Computed values

Task: estimate the r2SCAN with HSE06 band edges result for the point defect S_{i} in Be2ZnS3 (Fdd2, No. 43) (in the growth that favours it most).
Answer: formation energy for E_F in the middle of the band gap 2.93 eV